Computed values

Ti on Hf's site next to interstitial N in monoclinic HfO2 (space group P21/c) (net spin 0 μB at charge +3 and 1 μB at charge +2, in a metastable form at charge +3) was studied in HSE06 hybrid DFT, where its mass-weighted structural difference ΔQ = (Σ mi ΔR_i²)^½ between charge states +3 and +2 equals 2.55 amu^½ Å and its largest single-atom relaxation between charge states +3 and +2 equals 0.14 Å.

Within LAK on r2SCAN geometries, an O atom (bonded to 2 Ga and 1 Zn at 1.84 to 1.97 Å) in amorphous In-Ga-Zn-O (In:Ga:Zn = 2:1:3) (defect-free, quenched sample 5) (remark: such values missed their lab check; a learned potential made the glass) is found to have a nuclear quadrupole coupling constant C_Q of ¹⁷O of 2.85 MHz.

The band of the O-H stretch of weakly hydrogen-bonded OH bonded to Hf and Si (one mode per cell) at the reacting site after the step Al-O-H* + HfCl4 → Al-O-HfCl3* + HCl (earlier: AlMe3 monomer binds at O-H and loses Me as CH4, then H2O replaces the grafted group's Me with OH, releasing CH4 (twice)) on α-cristobalite SiO2(101) surface with 4.9 single silanol groups per nm² (1.6 nm² cell) was studied in DFT (PBEsol) (remark: not checked against measurements; the product may have lower forms), where its absolute IR intensity A per cell (E-field perpendicular to the surface) equals 0.7 km/mol.

Within rev-vdW-DF2, Si(CH3)2(OC(CH3)(CHC(CH3)(O))) adsorbed on Pt(111) is found to have a net Bader charge of the adsorbate of 0.59 e, a ΔΦ_ads at an area of 1.69 nm² per adsorbate of -0.97 eV and a highest harmonic wavenumber of the adsorbate of 3067 cm-1.

Within r2SCAN+rVV10 on r2SCAN geometries, an additional ruthenium atom in the amorphous MgAl2O4 matrix (charge 0, mean over cells' lowest sites) (remark: not checked against measurements; a learned potential made the glass) is found to have a heat of solution relative to bulk Ru of 4.31 eV and an E_sol (ref. free Ru atom) of -2.36 eV.

The (110) surface of AlN (space group F-43m) (18.5 Å slab, relaxed in the 1×1 cell, cut between atomic planes 1.54 Å apart, with Al and N outermost on both sides, for the outermost N atom) was studied in r2SCAN meta-GGA, where its z − z_bulk (z along the outward surface normal) equals -0.02 Å, its in-plane shift Δr∥ from the bulk lattice site equals 0.04 Å, its q_Bader equals -2.34 e and its minimum N-Al distance equals 1.779 Å.

Cu_In substitutional defect at a 30° Shockley partial with P core in cubic InP (space group F-43m) (Burgers vector 1/6⟨112⟩, line along ⟨110⟩, glide plane (111), core structure: glide set, with its core atoms paired along the line, one defect per 16.7 Å of line) was studied in HSE06 on r2SCAN geometries (remark: not checked against measurements; includes the potential of a charged line, which depends on the cell), where its -1/-2 charge-state transition energy at the dislocation core, referenced to the bulk valence band edge equals 0.87 eV.

Within HSE06 hybrid DFT, F on C's site next to Ge on Si's site in 4H-SiC (space group P63mc) (in its lowest form at each charge) (remark: not checked against measurements) is found to have a change in defect formation energy at -1.5% volumetric strain under hydrostatic deformation, charge state 0 of 182 meV, a change in defect formation energy at +1.5% volumetric strain under hydrostatic deformation, charge state 0 of -185 meV, a ΔE_form (-2% biaxial strain, (001) plane, q = 0) of 98 meV, a ΔE_form (+2% biaxial strain, (001) plane, q = 0) of -258 meV, a formation energy at -1% strain under [100] uniaxial stress relative to the unstrained crystal, charge state 0, energetically most favourable orientation of -93 meV and a formation energy at +1% strain under [100] uniaxial stress relative to the unstrained crystal, charge state 0, energetically most favourable orientation of -106 meV.

One NH3 molecule in Si40O70 model of amorphous SiOₓ with x = 1.75 (at one cell's bottleneck, in a ring of 7 Si and 7 O atoms, centred 1.78 Å from the nearest atom of the undisturbed glass, closest contact N to Si 1.93 Å) was studied in rev-vdW-DF2 on r2SCAN+rVV10 geometries (remark: not checked against measurements; the glass is a bond-switching model), where its percolation barrier for permeation through the glass, measured from the free gas equals 0.54 eV and its activation energy for diffusion, from the most stable site to the top of the easiest path through the glass equals 1.16 eV.

substitutional S replacing the dangling-bond N of the Ga3 back-bonded site near a SiO2–polar GaN interface (1.1 Å into the GaN from interface 2, the N face, (000-1), of GaN against SiO2) was studied in HSE06 hybrid DFT (remark: one site in one model; the defect moves or rebonds away from this site), where its net spin magnetic moment in charge state +2 equals 0.00 μB, its d(S–O), shortest bond of the S atom, q = +2 equals 1.595 Å and its net atomic charge on the S atom from IAO population analysis, charge state +2 equals 0.51 e.

Within PBE0-D3(BJ)//ωB97X-D3(BJ), the gas-phase protolysis Ru(C2H5)Cp(CO)2 + PH3 → Ru(PH2)Cp(CO)2 + C2H6 (remark: the same calculation in ωB97M-V missed its lab check on activation energies; part of the path wasn't followed, so the barrier may be higher) is found to have an activation enthalpy ΔH‡ at 298 K for the singlet pathway from isolated reactants of 171.5 kJ mol⁻¹.

Within HSE06 hybrid DFT, tungsten substituting for gallium together with added hydrogen near the amorphous Al2O3/amorphous InGa3Zn2O8 interface (6.4 Å into the amorphous InGa3Zn2O8 from interface 1) (remark: one site in one model; includes a wider rearrangement of the stack; an unsure charge correction; not checked against measurements) is found to have an energy change on passivation, atoms exchanged with H2 molecules, Fermi level at midgap of amorphous InGa3Zn2O8 (negative if exothermic) of -2.21 eV.

Within LAK on r2SCAN geometries, a Ga atom (bonded to 4 O; to 5 O without the defect; 2.36 Å from the defect) at an O vacancy (charge +2; the missing O was bonded to 3 Ga; nearest metals Ga at 2.4 Å, Ga at 2.7 Å, Ga at 2.8 Å, Ga at 3.0 Å and Ga at 3.0 Å) in Ga2O3 (amorphous) (remark: such values missed their lab check; a learned potential made the glass) is found to have a ⁷¹Ga quadrupole coupling constant (C_Q) of -12.8 MHz.

the transition state of the gas-phase ligand exchange Cu(P(CH3)3)(acac) + AlCl3 → Cu(P(CH3)3)Cl + Al(acac)Cl2 (singlet path; acac: acetylacetonate) was studied in ωB97X-D3(BJ), where its imaginary frequency magnitude equals 106 cm-1 and its Hirshfeld partial charge summed over the first reactant's atoms equals 0.42 e.

The complex formed by Li substituting for Ga and As substituting for N (Li_Ga–As_N) in GaN (charge -1, spin 1/2, about C3v symmetry) was studied in HSE06 hybrid DFT, where its N↑ − N↓ summed over all As atoms equals 0.47 electrons, its N↑ − N↓ summed over all Ga atoms equals 0.10 electrons, its N↑ − N↓ summed over all Li atoms equals 0.04 electrons and its N↑ − N↓ summed over all N atoms equals 0.39 electrons.

The reaction Ge-Se + HCl → Ge-Cl + H-Se of one molecule with one Ge-Se bond in amorphous phase of GeSe2 (at one 2.38 Å bond picked as typical, with the attacked Ge bonded to 4 Se, and the leaving Se to 2 Ge at an angle of 80° to the bond) was studied in r2SCAN+rVV10 (remark: a learned potential made the glass), where its change in zero-point energy on forming the prereaction complex from the gas-phase molecule and the empty glass equals 0.03 eV and its ZPE-corrected minus uncorrected reaction energy (both measured from the free gas and the empty glass) equals 0.05 eV.

the Σ75 (7-51)[11-2] symmetric tilt grain boundary in rock-salt HfN was studied in LAK + Landauer transport (remark: the same calculation in r2SCAN missed its lab check on pure metals' clean boundaries), where its area-specific resistance equals 1.35 fΩ m², its mean electron reflectance equals 60.6 % and its area-normalized Landauer conductance equals 0.4503 ×10¹⁵ S/m².

Within r2SCAN+rVV10, one Ne atom in amorphous phase of SnO2 (at one cell's bottleneck, in a ring of 4 Sn and 4 O atoms, centred 1.66 Å from the nearest atom of the undisturbed glass, closest contact Ne to O 2.08 Å) (remark: a learned potential made the glass; bonds of the glass change) is found to have a jump distance of 3.4 Å, a largest net host-atom displacement for the hop across the barrier of 0.7 Å, a hopping barrier for that one jump from its shallower minimum, using coarser settings of 1.01 eV and an energy barrier for that single jump from its lower-energy side at coarser settings of 2.18 eV.

Within LC-ωPBE-D3(BJ)/SMD//B3LYP-D4, the reaction SiH2F(SiH3) + HOCl → HCl + SiH2F(OSiH3) in aqueous solution (undissociated molecules at 1 mol/L in pure water, no explicit solvent) (remark: checked against only a few measurements) is found to have a ΔG at 25 °C of -443.0 kJ mol⁻¹.

the reaction Rh(MeCp)(chd)* → Rh(cyclo[C(CH2)CHCHCHCH])(chd)* + H* on Rh(211) precovered with 7.9 NH per nm² (1.78 nm² cell, chd: 1,3-cyclohexadiene) was studied in optB88-vdW//rev-vdW-DF2 (remark: the same calculation in rev-vdW-DF2 missed its lab check on clean surfaces' barriers), where its activation energy from the adsorbed reactant equals 1.61 eV and its apparent activation barrier, referenced to the gas-phase reactant equals 0.39 eV.

Within RPBE on r2SCAN geometries, an interstitial Ru atom (Ru_i) in orthorhombic TiSi (space group Pnma) (remark: not checked against measurements) is found to have a dissolution energy of Ru, referenced to bulk Ru of 3.19 eV.

Within optB88-vdW//rev-vdW-DF2, CH3CCH adsorbed on RuAl(110) exposing both Al and Ru atoms (remark: the same calculation in rev-vdW-DF2 missed its lab check) is found to have an adsorption energy ΔE_ads (exothermic negative) of -2.90 eV and a formation energy ΔEf with respect to gaseous CH4 and H2 of 1.86 eV.

The reaction AlCl3(PMe3)* + PMe3(g) → AlCl3(PMe3)2* at a top Al atom (originally bonded to 3 O) on adsorbate-free amorphous Al2O3 (1.11 nm² cell) was studied in ωB97M-V//r2SCAN+rVV10 (remark: not checked against measurements; a state may be metastable; crowded by its periodic images; one patch of a glass that a learned potential made), where its ligand uptake energy (negative = exothermic) equals -0.30 eV.

An O atom (neighbours Ga at 1.84 Å (which has 4 O), Ga at 1.85 Å (4 O), Ga at 1.97 Å (5 O)) in amorphous In-Ga-O with In:Ga = 1:5 (defect-free, quenched sample 1, 1 eV broadening, energy scale calibrated to ZnO's measured peak) was studied in r2SCAN with half a core hole (remark: not checked against measurements; a learned potential made the glass), where its O K-edge absorption intensity at the top of peak 1 of 2 (as a cross section) equals 1.32 Mb and its O K-edge absorption cross section at the 2nd of 2 peaks equals 0.87 Mb.

C on B's site next to a vacancy of B in BN (space group F-43m) (charge -1, Cs symmetry, atom: the defect's C, with 4 N as neighbours) was studied in PBEsol at r2SCAN's lattice, where its Einstein wavenumber ν̃_E in the stiffest direction with the remaining atoms held fixed equals 1020 cm-1.

Within r2SCAN ΔSCF, a Zr atom (bonded to 4 O at 2.02 to 2.17 Å and 1 N at 2.22 Å; 2.0 Å from the defect's centre; 2.3 Å into the monoclinic ZrO2(010) from the electrode's outer plane) at an O vacancy (2.0 Å into the monoclinic ZrO2(010) from the electrode's outer plane) in a stack of (010)-oriented monoclinic ZrO2 between two (001)-oriented TiN electrodes (remark: atoms' shifts narrowly missed their lab check; one small model of the interface; the stack has a lower, rebuilt form; the stack's own moments are left out; without the defect, a final state screened by an electron from the metal, up to 1 eV under the poorly screened one; a final state screened by an electron from the metal, up to 1 eV under the poorly screened one) is found to have a change in the same atom's Zr 3d binding energy on introducing the defect of -0.30 eV.

Within transition-state theory on RPBE-D3(0) on r2SCAN+rVV10 geometries, a single F atom on freestanding graphene with one N-substituted nanopore (six-carbon ring removed, all 6 rim C atoms replaced) (remark: not checked against measurements; rough, by a factor of ten or more; no tunnelling) is found to have a log₁₀(k/s⁻¹) for through-sheet barrier crossing from the landing site at 25 °C of 4.2 and a log₁₀(k/s⁻¹) for through-sheet barrier crossing from the landing site at 400 °C of 9.6.

Within r2SCAN+rVV10, HfO2 + 6.25 at.% Ca (cation basis), orthorhombic Pbca, antipolar, with 3.12% of O sites empty to balance the dopant charge (clamped to the polar phase's (001) plane at +2% biaxial strain, in its own lowest orientation, one quasi-random Hf30Ca2O62 cell) (remark: not checked against measurements) is found to have a shortest axis of the pseudocubic unit cell of 4.929 Å, a median of the three pseudocubic lattice parameters of 5.123 Å and a longest pseudocubic lattice constant of 5.346 Å.

CF2 on Ge(110) terminated by one H atom per surface Ge atom (coverage 0.74 per nm², reacted: CHF2 (with H from the surface, on Ge)) was studied in HSE06-D3//r2SCAN+rVV10 (remark: not checked against measurements; other products may be lower), where its adsorption energy of the reacted state relative to the gas-phase molecule (negative if exothermic) equals -2.66 eV.

Within optB88-vdW//rev-vdW-DF2, the reaction Ni(tmeda)Cl2* → NiCl2* + tmeda* on Ni/Si-terminated NiSi(111) precovered with 2.6 H per nm² (1.54 nm² cell, tmeda: tetramethylethylenediamine) (remark: the same calculation in rev-vdW-DF2 missed its lab check on clean surfaces' barriers; the path may rise further; any barrier to entering the layer is left out; only an estimate, as no saddle converged) is found to have an apparent activation barrier, referenced to the gas-phase reactant of -1.68 eV.

Within r2SCAN meta-GGA, Fe substituting for Ge (Fe_Ge) in rutile GeO2 (space group P42/mnm) (in its lowest form at each charge) (remark: the supercell may bias an open shell's anisotropy; not checked against measurements) is found to have a lowest eigenvalue of the elastic dipole tensor in charge state -1, with the Fermi level at the VBM (positive for lattice expansion) of 4.1 eV, a middle eigenvalue of the elastic dipole tensor, charge state -1, EF at the valence band maximum (positive for lattice expansion) of 9.4 eV and a maximum principal elastic dipole, charge -1, EF − E_VBM = 0 (positive for expansion) of 10.1 eV.

Within HSE06 on r2SCAN geometries, a Zn atom (bonded to 4 O; 3.91 Å from the defect) at an O vacancy holding one H (charge -1; as H on metal; the missing O was bonded to 1 In and 2 Zn; nearest metals Zn at 1.6 Å, Zn at 1.8 Å, In at 1.8 Å, Zn at 2.8 Å and In at 2.9 Å) in amorphous In-Ga-Zn-O (In:Ga:Zn = 1:1:4) (remark: such values missed their lab check; a learned potential made the glass; metals trap two of the electrons, and in HSE06 such forms are almost never as stable as charge +1) is found to have a ⁶⁷Zn NQCC (C_Q) of -13.2 MHz.